Computed values

ωB97X-D3(BJ) run on the transition state of the gas-phase protolysis Ru(acac)2(CO)2 + N2H4 → Ru(NH2NH)(acac)(CO)2 + Hacac, singlet path; Hacac: acetylacetone (enol), acac: acetylacetonate finished: bond-forming H···O distance = 0.99 Å, Mayer bond index for the forming H-O bond = 0.87
ωB97X-D3(BJ) run on product complex of the gas-phase protolysis Rh(C2H4)2(acac) + HI → Rh(C2H4)2I + Hacac, singlet; Hacac: acetylacetone (enol), acac: acetylacetonate finished: H-O internuclear distance for the bond formed in going from reactants to products = 0.99 Å, Mayer bond order of the H–O bond formed in the reaction = 0.90
ωB97X-D3(BJ) run on the reactant complex of the gas-phase protolysis Nb(CH3O)5 + HCl → Nb(CH3O)4Cl + CH3OH, singlet finished: H-O internuclear distance for the bond formed in going from reactants to products = 1.70 Å, Mayer bond order of the H–O bond formed in the reaction = 0.07
ωB97X-D3(BJ) run on the transition state of the gas-phase protolysis SiH(OCH3)3 + H2 → SiH2(OCH3)2 + CH3OH, singlet path finished: bond-forming H···O distance = 1.13 Å, Mayer bond index for the forming H-O bond = 0.53
ωB97X-D3(BJ) run on saddle point for the gas-phase Hf(CH3O)3(NH2) + NH3 → Hf(CH3O)2(NH2)2 + CH3OH protonolysis reaction, singlet path finished: bond-forming H···O distance = 1.16 Å, Mayer bond index for the forming H-O bond = 0.53
ωB97X-D3(BJ) run on the transition state of the gas-phase protolysis MoO2(acac)2 + HCl → MoO2(acac)Cl + Hacac, singlet path; Hacac: acetylacetone (enol), acac: acetylacetonate finished: bond-forming H···O distance = 1.71 Å, Mayer bond index for the forming H-O bond = 0.06
ωB97X-D3(BJ) run on intermediate of the gas-phase silylation Cu(dmap)2 + SiH2Cl2 → Cu(SiHCl2)(dmap) + Hdmap, doublet, whose only reacting bonds are the old Cu-O and the new H-O; Hdmap: 1-dimethylamino-2-propanol, dmap: 1-dimethylamino-2-propoxide finished: H-O internuclear distance for the bond formed in going from reactants to products = 1.03 Å, Mayer bond order of the H–O bond formed in the reaction = 0.73